Simulation summary

crystal; symmetry; system; functional; remark; result
process La(OAc)₃(g) + e⁻ → La(OAc)₂(g) + OAc⁺(g, rearranged) + 2e⁻; -; -; ωB97M-V//ωB97X-D3(BJ); not checked against measurements; 0 K thermochemical limit for the reaction 13.72 eV
Ir(C₂H₄)₂(acac)/N₂H₄ thermal ALD process for Ir on Ir(211); -; doses: 10 Pa for 2 s then 100 Pa for 10 s, with 5 s purges, acac: acetylacetonate; a mean-field microkinetic model on r2SCAN+rVV10//rev-vdW-DF2 (worse than guessing on published processes); "this model missed its lab check; every site acts as a step edge in the model; the model has no sink for the precursor's carbon, so any that stays limits growth; self-limited growth, with solid C favoured"; "net Ir loading per cycle at T = 200 °C 0.22 atoms/nm²; net Ir loading per cycle at T = 300 °C 0.73 atoms/nm²"
O vacancy with added 2 F near the interface of SiO2 on Si(001) (model 2); -; within non-crystalline SiO₂, 5.2 Å from interface no. 1; r2SCAN; "one site in one model; not checked against measurements"; "ΔE_rxn for passivation (ref. molecular F₂, EF at Si midgap, neg. = exothermic) -9.96 eV; passivation reaction energy (negative if exothermic) from 2 HF, releasing H2 (Fermi level at mid-gap of Si) -4.32 eV"
indium zinc oxide (amorphous, 2 In per 1 Zn); -; "O atom (bonded to 4 In; 3.15 Å from the defect) at interstitial H (charge +1; as a hydroxyl; nearest metals In at 2.7 Å, In at 2.8 Å, Zn at 2.8 Å, In at 2.9 Å and In at 3.1 Å)"; HSE06 on r2SCAN geometries; "such values missed their lab check; a learned potential made the glass"; ¹⁷O quadrupole coupling C_Q (eQV_zz/h) 3.01 MHz
amorphous Ga-Zn oxide (Ga:Zn = 5:1); -; "O atom (neighbours Ga at 1.88 Å (which has 5 O), Ga at 1.88 Å (5 O), Ga at 1.93 Å (5 O); 3.79 Å from the defect) at interstitial H (charge -1; as H on metal; nearest metals Ga at 1.6 Å, Ga at 2.1 Å, Ga at 2.5 Å, Ga at 3.0 Å and Ga at 3.7 Å)"; r2SCAN; "not checked against measurements; a learned potential made the glass; usually not the lowest form at this charge; includes a lasting rearrangement of the glass; without the cell's charged background, about 0.2 eV higher per unit of positive charge; with the core hole its sign may differ"; "initial-state chemical shift of the O 1s binding energy from its mean in the defect-free film -0.91 eV; defect-induced initial-state shift in the O 1s binding energy of the same atom -0.46 eV"
Ge–Si bond cleavage in GeH(SiH₃)₂-SiH₃ (SiGe cluster model) by OH⁻ and N(CH₃)₄⁺ in aqueous solution; -; direct mechanism with no adduct intermediate, 3 additional explicit waters, preformed etchant complex at 1 mol/L; PBE0-D3(BJ)/SMD//B3LYP-D4; "this method missed its lab check; ωB97M-V's barriers for Ge and SiGe are far above those from measured etch rates"; "effective activation Gibbs energy at 25 °C (maximum rise above the lowest preceding minimum, reactants included) 115.9 kJ/mol; log10 k (Eyring, per bond, k in s⁻¹, 25 °C, 1 M preassociated etchant) -7.5"
slab model of the tetragonal HfO₂ (112) surface (P42/nmc, free-standing, 8 cation layers); -; 3 O replaced with 3 NH per face per 36 Å² surface unit cell, indices based on a 3.6 × 3.6 × 5.2 Å unit cell; HSE06 on r2SCAN+rVV10 geometries; "not checked against measurements; the bare film is only metastable"; reaction energy relative to the bare film per O replaced by NH, with NH₃ consumed and H₂O released (negative if favorable) 0.725 eV
indium gallium oxide (amorphous, 1 In per 2 Ga); -; "Ga atom (bonded to 4 O; to 5 O without the defect; 2.32 Å from the defect) at an O vacancy (charge +2; the missing O was bonded to 2 In and 2 Ga; nearest metals Ga at 2.3 Å, In at 2.4 Å, Ga at 2.4 Å, In at 2.4 Å and Ga at 3.3 Å)"; LAK on r2SCAN geometries; "such values missed their lab check; a learned potential made the glass"; ⁷¹Ga quadrupolar coupling constant C_Q -11.7 MHz
(110) face of bare tantalum; -; ordered monolayer of the thiol C7H8S (R-SH → RS* + ½ H2, R = benzyl), packing density 5.21 molecules/nm², 2 per supercell; rev-vdW-DF2; "this kind of calculation missed its lab check; such changes were mostly too negative"; work function change upon coating -2.13 eV
intermediate 1 for H₃O⁺-assisted hydrolytic cleavage of the Si-N bond of SiF₃-NHSiH₃ (Si₃N₄ model cluster) in aqueous solution; -; "4 further explicit waters, etchant at 1 mol/L, associative path; at this point: adduct"; B3LYP-D4/C-PCM; -; "Si–N(leaving group) distance 1.736 Å; Si–O bond distance (new bond) 1.758 Å; angle between the newly formed bond and the leaving-group bond 119 °"
an O vacancy near the interface of amorphous Al2O3 on bixbyite In2O3(001); -; 5.1 Å into the amorphous Al2O3 from interface 2, at a site bonded to 3 Al; TASK; "one site in one model; one charge is only metastable; a nearby site is lower; a lower state of another sort isn't counted; the defect moves or rebonds away from this site; a lower structure may be missing; the same calculation in HSE06 missed its lab check"; "E(+2/+1) − EV in bixbyite In₂O₃ 4.06 eV; E(+2/0) − EV in bixbyite In₂O₃ 3.61 eV"
4H-SiC; P63mc; Ga on Si's site next to interstitial H, 4H polytype, charge -1, spin 1/2, on the quasi-cubic site of Si, about Cs symmetry, nucleus: Si with 4 C at 1.89 to 1.91 Å and 1 H at 2.00 Å, 2.0 Å from the atom with the most spin; PBEsol on HSE06 geometries; this charge is never the stable one; Voronoi spin population of the atom 0.020 electrons
the aqueous equilibrium [Ru(C2H3O2)(H2O)5]⁺ + C2H3O2⁻ ⇌ [Ru(C2H3O2)2(H2O)4] + H2O; -; ligand, in any protonation state: acetate; PBE0-D3(BJ)/SMD//B3LYP-D4 with no outer waters; "the same calculation in ωB97M-V/SMD missed its lab check; the method's mean absolute error on like measurements is 10.0 log units"; log10 of the stability constant at 25 °C 9.0
diamond cubic Si; Fd-3m; interstitial Co, charge 0, spin 1/2, about D3d symmetry, nucleus: Si with 4 Si at 2.36 Å, 5.9 Å from the atom with the most spin, mean of 12 alike; HSE06; "not HSE06's ground state; the isotropic part lacks core polarization"; "²⁹Si isotropic hf coupling (Axx + Ayy + Azz)/3 4.92 MHz; anisotropic ²⁹Si hyperfine constant b (A∥ = a + 2b) 0.17 MHz"
MoCp2Cl2 adsorbed on Mo(110) precovered with 6.8 Cl per nm²; -; simulation cell of 1.75 nm² in the surface plane; r2SCAN+rVV10//rev-vdW-DF2; "the same calculation in rev-vdW-DF2 missed its lab check on clean surfaces; an adsorbed state may be short-lived; it may split as it lands; it binds differently on the clean surface"; ΔΔE_ads vs. clean surface (positive = weaker binding) 1.91 eV
amorphous SiO2 with 4.1 Si-CH3 per nm²; -; recoil ejection of Si(CH3)2 from the surface, kick along the outward normal to the group Si(CH3)2 as a whole, which has 2 Si-O bonds to the surface and whose Si lies 2.64 Å below the highest atom, 1.45 nm² cell at 0 K, one trajectory after a recoil of 15.83 eV, the departing fragment being the kicked atoms with any ligands that hung on them, less any that have broken away; r2SCAN molecular dynamics; a learned potential made the glass; "E_kin,n of the outgoing fragment at 7.45 fs 13.73 eV; E_kin,n of the outgoing fragment at 15.94 fs 10.57 eV; E_kin,n of the outgoing fragment at 24.02 fs 8.06 eV; E_kin,n of the outgoing fragment at 35.1 fs 6.12 eV; E_kin,n of the outgoing fragment at 46.32 fs 5.61 eV; E_kin,n of the outgoing fragment at 57.96 fs 4.24 eV"
the product complex of the gas-phase ligand exchange HfHCl3 + SiH4 → HfH2Cl2 + SiH3Cl; -; singlet; ωB97X-D3(BJ); -; "S − ΣS(free reactants) at 298 K, 1 bar -127.2 J/(mol K); Hirshfeld group charge Q of the atoms originating from the first reactant -0.02 e"
cuprite red copper oxide; -; Nb(Cu); DD-RSH-CAM; this charge state isn't settled; "shortest Nb–O bond length, q = +3 1.93 Å; off-center distance of the Nb dopant, charge state +3 0.07 Å; shortest Nb–O bond length, q = +2 1.96 Å; off-center distance of the Nb dopant, charge state +2 0.00 Å; shortest Nb–O bond length, q = +1 1.95 Å; off-center distance of the Nb dopant, charge state +1 0.01 Å"
single interstitial Co atom in a-Ge₂As₃Se₅; -; q = +2, average of the lowest-energy sites of the cells; r2SCAN; "a learned potential made the glass; the guest binds to a flaw of the glass in some cells"; "QTAIM charge of Co 0.53 e; N↑ − N↓ 1 μB"
wurtzite aluminium nitride; -; Ta(Al), charge -1, spin 3/2, about Cs symmetry, nucleus: Al with 4 N at 1.85 to 1.91 Å, 5.25 Å from the atom with the most spin; HSE06; "sensitive to the k-mesh; the isotropic part lacks core polarization"; "a_iso(²⁷Al) 15.2 MHz; ²⁷Al anisotropic hyperfine constant b (A∥ = a + 2b) 0.70 MHz"
germanium vacancy close to the interface between SiO₂ and Si₀.₅Ge₀.₅(001) strained to the Si lattice constant; -; at a depth of 2.0 Å in the Si₀.₅Ge₀.₅ from interface 2, with 1 Ge + 3 Si as nearest neighbors; TASK; "one site in one model; one charge is only metastable; the defect moves or rebonds away from this site; includes a wider rearrangement of the stack; its rebonding leaves an atom further out short of a bond; not converged with the cell's size; the same calculation in HSE06 missed its lab check"; ε(0/-3) − E_VBM, Si₀.₅Ge₀.₅ 0.73 eV
O vacancy near the interface of amorphous Al₂O₃ on monolayer MoS₂; -; 2.1 Å into the amorphous Al2O3 from interface 1, total charge 0, reaction: the O vacancy + H2 → 2 H on its cations; RPBE + transition-state theory with a kT/h prefactor; "one path at one site in one model; may include a change elsewhere in the stack; not checked against measurements"; "log₁₀ of the forward reaction rate (s⁻¹) including zero-point energy at 125 °C 6.3; log₁₀ of the forward reaction rate (s⁻¹) including zero-point energy at 400 °C 9.2; log10(k_rev/s⁻¹) with zero-point energy correction at 125 °C -2.4; log10(k_rev/s⁻¹) with zero-point energy correction at 400 °C 4.1"
adsorbate-free InP(110); -; "reaction H2Se(g) → SeH* + H* (dissociative adsorption; SeH goes to the In atom and H to the P atom) at two bonded surface atoms (bare In and bare P), 1.47 nm² slab cell"; HSE06-D3(BJ)//r2SCAN+rVV10; not checked against measurements; "pre-reaction adsorption energy, negative when bound -1.05 eV; E_rxn (product vs. separated reactants) -1.53 eV"
bare wz-ZnO(101̄0); -; recoil ejection of Zn from the surface, initial kinetic energy 10.81 eV on the Zn atom 0.34 Å beneath the highest atom (Zn-O bonds to the surface: 3), velocity 50° from the outward normal at a random open azimuth, 1.34 nm² cell, 0 K, one trajectory; r2SCAN molecular dynamics; may be off, as the trajectory didn't conserve energy well; "force on Zn at 169.39 fs (positive back toward the surface) 0.25 eV/Å; force on Zn at 217.39 fs (positive back toward the surface) 0.13 eV/Å"